Crystal & Case & Theory & Remark & Median permeation barrier over 5 cells (highest point on the lowest-barrier path through the glass, relative to the free gas) [eV] & Median diffusion activation energy E$_{D}$ (5 cells, maximum along the most favourable pathway through the glass, measured from the most stable site) [eV] \\
\hline
borophosphosilicate glass with three B and two P to 14 Si (modelled as Si28B6P4O75) & one Ar atom & rev-vdW-DF2 on r2SCAN+rVV10 geometries & not checked against measurements; the glass is a bond-switching model & 1.08 & 1.23 \\